Simulation summary

ωB97M-V//ωB97X-D3(BJ) predicts that the gas-phase EI fragmentation pathway SnF4(NH3) + e⁻ → [SnF4]⁺ + NH3 + 2e⁻ (remark: not checked against measurements) has a minimum energy thermochemically required for the reaction at 0 K of 15.20 eV.
r²SCAN-D4//ωB97X-D3(BJ) gives the gas-phase ion-pair formation e⁻ + MoCpF2 → MoF2⁺ + Cp⁻ + e⁻ (remark: not checked against measurements; a ground state's spin is unsure) a minimum energy thermochemically required for the reaction at 0 K of 10.65 eV.
ωB97M-V//ωB97X-D3(BJ) gives the gas-phase dissociative ionization e⁻ + Ga(O)Me → GaMe + O⁺ + 2 e⁻ (remark: not checked against measurements) a minimum energy thermochemically required for the reaction at 0 K of 18.01 eV.
r²SCAN-D4//ωB97X-D3(BJ) gives the electron-impact fragmentation of GeF(NH2) gas into the cation Ge(NH2)⁺ and the atomic anion F⁻ (remark: not checked against measurements) a minimum energy thermochemically required for the reaction at 0 K of 9.18 eV.
PBE0-D3(BJ)//ωB97X-D3(BJ) gives the gas-phase EI fragmentation pathway ZnCl(O2CH) + e⁻ → [ZnCl]⁺ + O2CH + 2e⁻ (remark: not checked against measurements) a minimum energy thermochemically required for the reaction at 0 K of 13.17 eV.
CCSD(T)//ωB97X-D3(BJ) predicts that the gas-phase ion-pair formation e⁻ + MoCl2(OMe) → MoCl(OMe)⁺ + Cl⁻ + e⁻ (remark: not checked against measurements) has a minimum energy thermochemically required for the reaction at 0 K of 8.03 eV.
PBE0-D3(BJ)//ωB97X-D3(BJ) predicts that the electron-attachment-induced fragmentation of vapor-phase MoH2Cl4 into MoHCl4⁻ and neutral H (remark: not checked against measurements; the neutral has a lower form) has a minimum energy thermochemically required for the reaction at 0 K of -2.03 eV.
PBE0-D3(BJ)//ωB97X-D3(BJ) gives dissociative electron attachment to gas-phase B2(OH)4 yielding B(OH)2⁻ + B(OH)2 (parent molecule: tetrahydroxydiboron) (remark: not checked against measurements) a minimum energy thermochemically required for the reaction at 0 K of 3.87 eV.
r²SCAN-D4//ωB97X-D3(BJ) gives the gas-phase dissociative ionization e⁻ + Al(MeCp) → Al + MeCp⁺ + 2 e⁻ (remark: not checked against measurements; a ground state's spin is unsure) a minimum energy thermochemically required for the reaction at 0 K of 11.64 eV.
r²SCAN-D4//ωB97X-D3(BJ) gives the gas-phase DEA channel SbH2(NCO) + e⁻ → SbH2⁻ + NCO (remark: not checked against measurements) a minimum energy thermochemically required for the reaction at 0 K of 1.77 eV.
ωB97M-V//ωB97X-D3(BJ) gives the gas-phase ion-pair formation e⁻ + ReO3Me → ReO3⁻ + CH3⁺ + e⁻ (remark: not checked against measurements) a minimum energy thermochemically required for the reaction at 0 K of 9.57 eV.
CCSD(T)//ωB97X-D3(BJ) predicts that the gas-phase EI fragmentation pathway TaCl2(OH) + e⁻ → [TaCl2]⁺ + OH + 2e⁻ (remark: not checked against measurements; a ground state's spin is unsure) has a minimum energy thermochemically required for the reaction at 0 K of 13.26 eV.
CCSD(T)//ωB97X-D3(BJ) gives the gas-phase ion-pair formation e⁻ + allyl → CH2CHCH⁺ (rearranged) + H⁻ + e⁻ (parent molecule: allyl radical) (remark: not checked against measurements) a minimum energy thermochemically required for the reaction at 0 K of 11.34 eV.
PBE0-D3(BJ)//ωB97X-D3(BJ) gives the gas-phase dissociative ionization e⁻ + TaF5(py) → TaF5⁺ + pyridine + 2 e⁻ (py: pyridine) (remark: not checked against measurements) a minimum energy thermochemically required for the reaction at 0 K of 14.65 eV.
CCSD(T)//ωB97X-D3(BJ) predicts that the gas-phase electron-impact dissociative ionization SO2F + e⁻ → F⁺ + SO2 + 2e⁻ (remark: not checked against measurements) has a minimum energy thermochemically required for the reaction at 0 K of 19.03 eV.
B2GP-PLYP-D3(BJ)//ωB97X-D3(BJ) predicts that the gas-phase dissociative electron attachment e⁻ + MgEt(NH2) → MgEt + NH2⁻ (remark: not checked against measurements) has a minimum energy thermochemically required for the reaction at 0 K of 2.88 eV.
CCSD(T)//ωB97X-D3(BJ) predicts that the electron-impact fragmentation of SiOBr gas into the cation SiBr⁺ and the atomic anion O⁻ (remark: not checked against measurements) has a minimum energy thermochemically required for the reaction at 0 K of 11.44 eV.
PBE0-D3(BJ)//ωB97X-D3(BJ) gives the CHF2CFCF3⁺ + F + 2e⁻ channel in electron ionization of gaseous CF3CF2CHF2 (parent molecule: 1,1,1,2,2,3,3-heptafluoropropane) a minimum energy thermochemically required for the reaction at 0 K of 14.56 eV.
ωB97M-V//ωB97X-D3(BJ) gives the dissociation of an isolated SiFClBrI molecule into SiClBrI and F⁻ upon capture of a free electron (remark: not checked against measurements) a minimum energy thermochemically required for the reaction at 0 K of 3.07 eV.
ωB97M-V//ωB97X-D3(BJ) predicts that the dissociation of an isolated LuBr2 molecule into LuBr and Br⁻ upon capture of a free electron (remark: not checked against measurements) has a minimum energy thermochemically required for the reaction at 0 K of 0.41 eV.
r²SCAN-D4//ωB97X-D3(BJ) gives the gas-phase dissociative ionization e⁻ + AsH2(SMe) → AsH2⁺ + SMe + 2 e⁻ (remark: not checked against measurements) a minimum energy thermochemically required for the reaction at 0 K of 12.03 eV.
PBE0-D3(BJ)//ωB97X-D3(BJ) gives the gas-phase ion-pair formation e⁻ + SiH2(PH3) → SiH2⁻ + PH3⁺ + e⁻ (remark: not checked against measurements) a minimum energy thermochemically required for the reaction at 0 K of 9.70 eV.
PBE0-D3(BJ)//ωB97X-D3(BJ) predicts that the gas-phase dissociative ionization e⁻ + MoOCl(OtBu) → MoO(OtBu) + Cl⁺ + 2 e⁻ (remark: not checked against measurements) has a minimum energy thermochemically required for the reaction at 0 K of 17.29 eV.
B2GP-PLYP-D3(BJ)//ωB97X-D3(BJ) gives the gas-phase ion-pair formation e⁻ + EtCHO → CH3CHCHO⁺ + H⁻ + e⁻ (parent molecule: propanal) (remark: not checked against measurements) a minimum energy thermochemically required for the reaction at 0 K of 11.93 eV.